Task: estimate the DFT (r2SCAN) result for an In atom (bonded to 5 O; to 6 O without the defect; 2.47 Å from the defect) at an O vacancy holding two H (charge +2; as one H on metal and a hydroxyl; the missing O was bonded to 3 In; nearest metals In at 2.1 Å, In at 2.5 Å, Zn at 2.8 Å, In at 2.9 Å and Zn at 3.4 Å) in amorphous 4:2:3 indium-gallium-zinc oxide (remark: not checked against measurements; a learned potential made the glass; without the cell's charged background, about 0.2 eV higher per unit of positive charge; with the core hole its sign may differ).
Answer: In 1s XPS binding energy shift (initial-state approximation) referenced to the mean of all In sites in the defect-free film 0.29 eV and In 1s BE shift (initial state only, same atom, defective minus pristine) 0.20 eV